Calculated properties

* amorphous Al2O3 with 7.2 OH per nm², reaction [C6H5O]* + MoCl5 → Cl* + [C6H5O]MoCl4 at a full inhibitor layer of phenol (bound by phenol + OH* → C6H5O* + H2O; 3.6 per nm²), 1.11 nm² cell: rev-vdW-DF2//r2SCAN+rVV10 (remark: not checked against measurements; from a constrained structure, not a true saddle; one patch of a glass that a learned potential made; the constraint may raise the top; the products lie above the transition state; the slab has a lower form) E$_{TS}$ relative to the separated reactants 0.32 eV
* bare ruthenium(0001), reaction HfI4 → HfI3* + I* at a full inhibitor layer of acetic acid (bound by AcOH → C2H3O2* + ½ H2; 7.6 per nm²), 1.57 nm² cell: rev-vdW-DF2//r2SCAN+rVV10 (remark: not checked against measurements; from a constrained structure, not a true saddle; the inhibitors move aside, over an unknown barrier; the top may be a constrained point on the way into the layer) E$_{TS}$ relative to the separated reactants 0.92 eV, inhibitor-induced shift in transition-state energy (inhibited minus uninhibited surface, each at its best site) 5.85 eV